First-principles data

trigonal Ga$_{2}$Al$_{4}$O$_{9}$ in P$\bar{3}$c1 by DFT (r2SCAN) → formation enthalpy -2.89 eV per atom